Calculated properties

DFT (r2SCAN) run on monoclinic HfO₂, substitutional Mg on the Hf site (Mg_Hf), net spin 1 μB at charge -1 and 0 μB at charge -2 (remark: one charge is never the lowest (negative U); such values missed their lab check) finished: effective vibrational energy ħΩ of the charge -1 state along the -1/-2 configuration coordinate = 21 meV, Franck–Condon relaxation energy in charge state -2 after a vertical transition from charge state -1 = 0.98 eV, mean number of phonons emitted (Huang–Rhys factor) on relaxing in charge state -2 from the charge -1 geometry = 25, effective vibrational energy ħΩ of the charge -2 state along the -1/-2 configuration coordinate = 33 meV, emission linewidth at 0 K for electron capture by the -1 charge state = 0.55 eV
DFT (r2SCAN) run on baddeleyite (O₂Zr), substitutional S on the O site (S_O), on the O site with 3 Zr neighbours at a mean 2.09 Å, net spin 1 μB at charge +5 and 0 μB at charge +4, in a metastable form at charge +4 (remark: it has rearranged away from the named sites; one charge is never the lowest (negative U); an unsure charge correction; one charge would lose its carrier to a band; such values missed their lab check) finished: effective vibrational energy ħΩ of the charge +5 state along the +5/+4 configuration coordinate = 34 meV, Franck–Condon relaxation energy in charge state +4 after a vertical transition from charge state +5 = 1.08 eV, mean number of phonons emitted (Huang–Rhys factor) on relaxing in charge state +4 from the charge +5 geometry = 24, effective vibrational energy ħΩ of the charge +4 state along the +5/+4 configuration coordinate = 39 meV, emission linewidth at 0 K for electron capture by the +5 charge state = 0.55 eV